SiS2-type beryllium bromide | PBE+D3(BJ) | longest center-to-vertex distance in the Be coordination polyhedron: 2.189 Å
α-BeCl2 [Ibam], -2% biaxial strain in the (100) plane | r2SCAN+D3(BJ) | longest center-to-vertex distance in the Be coordination polyhedron: 2.017 Å | ε⊥ (normal to the (100) plane): 1.560 %
Be5ZnO6 [Cm], +2% biaxial strain in the (001) plane | DFT-PBE | longest center-to-vertex distance in the Be coordination polyhedron: 1.774 Å | ε⊥ (normal to the (001) plane): -1.025 %
triclinic CdZnBe10O12 [No. 1] | DFT-PBE | longest center-to-vertex distance in the Be coordination polyhedron: 1.827 Å